Simulation summary

DFT (r2SCAN) gives silicon(IV) oxide in P6<sub>5</sub>22 a nearest-neighbour bond length d(Si–O) of 1.60 Å.
DFT (r2SCAN) predicts that Ni<sub>4</sub>Au<sub>2</sub>Sn<sub>7</sub> in C2/m has a nearest-neighbour bond length d(Ni–Sn) of 2.59 Å and a nearest-neighbour bond length d(Ni–Au) of 2.64 Å.
DFT (r2SCAN) predicts that La<sub>2</sub>Nb<sub>2</sub>Ge<sub>2</sub>N in I4/mmm has a G of 58.3 GPa, a Young's modulus E of 147 GPa, a Poisson's coefficient ν of 0.26, a density of 7.06 g/cm3, an incompressibility K of 99.5 GPa and a universal anisotropic index of 0.35.
DFT (r2SCAN) gives Ti<sub>3</sub>Co<sub>2</sub>Ni in P-3m1 an avg. Bader charge (Ti) of 1.31 e, an avg. Bader charge (Co) of -1.30 e and an avg. Bader charge (Ni) of -1.32 e.